DFT results

Mo2SeS3, sheet
functional: GGA-PBEsol
ionisation energy: 5.77 eV

TiSnF8, sheet
functional: PW91
ionisation energy: 10.81 eV